[GGA-PBEsol] yttrium tin nitride Y₂SnN₂ (I4/mmm): mean density of states in a window of roughly ±0.2 eV centred on E_F = 0.159 states/eV per atom, G_VRH = 52.42 GPa, modulus of elasticity (Hill average) = 134.7 GPa, stiffness matrix element C11 = 260.1 GPa, stiffness matrix element C12 = 79.96 GPa, stiffness matrix element C13 = 43.98 GPa